DFT results

| Crystal | Symmetry | Case | Method | Compression modulus [GPa] |
|---|---|---|---|---|
| C6H4F4Br2N2 | P-1 | - | rVV10 | 14 |
| orthorhombic zirconium titanium silicide (ZrTiSi) | #62 | - | MACE-MPA-0 (machine-learned potential) | 134 |
| hexagonal copper germanide (Cu$_{2}$Ge$_{3}$) | #194 | - | r2SCAN | 99 |
| rhombohedral yttrium rhodium hydride (YRhH$_{6}$) | #166 | - | r2SCAN | 82 |
| TlTaO4 | P2/c | - | PBEsol | 148 |
| orthorhombic Mg$_{5}$Ir$_{6}$Al intermetallic | #71 | - | PBEsol | 167 |
| cubic CoNiAl$_{2}$ intermetallic | #225 | - | HSE06 | 152 |
| Al4PAsSb2 | Amm2 | at 1 GPa | r2SCAN | 71 |
| trigonal ScSb$_{5}$Te$_{9}$ | #156 | - | r²SCAN+D3(BJ) | 31 |
| cubic FrKAlAgCl$_{6}$ | #216 | - | PET-MAD-S 1.6 (machine-learned potential) | 32 |
| monoclinic titanium tantalum nitride (Ti$_{3}$Ta$_{2}$N$_{4}$) | #12 | at 4 GPa | r2SCAN | 301 |
| RuRh2In3 | I4/mmm | I4/mmm order with 67% unlike pairs | PET-MAD-S 1.6 (machine-learned potential) | 148 |
| monoclinic BiAsTe$_{3}$ | #12 | - | r²SCAN+D3(BJ) | 30 |
| RbAlS2 | P42/m | - | PBEsol | 10 |
| CuSnBi | Fddd | - | PET-OMat-S (machine-learned potential) | 57 |
| monoclinic calcium molybdenum oxide (Ca$_{3}$MoO$_{6}$) | #12 | - | PET-OMAD-S (machine-learned potential) | 122 |
| monoclinic Co$_{2}$Pd$_{3}$Mn$_{4}$ intermetallic | #12 | - | PET-OMat-S (machine-learned potential) | 77 |
| hexagonal nickel tungsten arsenide (NiWAs$_{2}$) | #194 | on the lattice of NiWP2 | PET-OMat-S (machine-learned potential) | 297 |
| monoclinic ZrPtNi$_{3}$Pd intermetallic | #8 | Cm order with 42% unlike pairs | EAM (force field) | 183 |
| Sr2NI | R-3m | - | r2SCAN | 46 |
| orthorhombic zirconium bismuth arsenide (Zr$_{3}$Bi$_{2}$As) | #63 | - | r2SCAN | 102 |
| cubic VCd$_{12}$ intermetallic | #204 | - | PET-OMat-S (machine-learned potential) | 45 |
| tetragonal lanthanum rhodium thallium silicide (LaRhTl$_{4}$Si$_{2}$) | #123 | - | HSE06 | 66 |
| cubic yttrium scandium oxide (Y$_{6}$Sc$_{2}$O) | #225 | - | PBEsol | 54 |
| rhombohedral barium palladium sulfide (Ba$_{2}$PdS) | #166 | - | HSE06 | 35 |
| Cu2Se | Cmcm | - | SevenNet-l3i5 (machine-learned potential) | 41 |
| monoclinic Sc$_{8}$Au$_{6}$CdIn intermetallic | #12 | - | PET-OMAD-S (machine-learned potential) | 100 |
| trigonal magnesium cadmium fluoride (MgCd$_{2}$F$_{6}$) | #162 | on the lattice of MgZn2F6 | CHGNet 0.3.0 (machine-learned potential) | 139 |
| KHSO3 | P-1 | - | MACE-MPA-0 (machine-learned potential) | 17 |
| NbCo4Ge6 | I-42m | - | PET-OMat-S (machine-learned potential) | 140 |
| HfCuIr2Co2Al2 | P-4m2 | - | MACE-MPA-0 (machine-learned potential) | 201 |
| trigonal Nb$_{2}$TiSiC$_{4}$ | #156 | - | r2SCAN | 193 |